First-principles data

Q: What does HSE06+BSE give for BaNaSF (No. 129)?
A: The refractive index at 589 nm including excitonic effects is 2.118.

Task: estimate the HSE06+BSE result for HfSnO4 (I41/amd).
Answer: refractive index at 589 nm including excitonic effects 2.162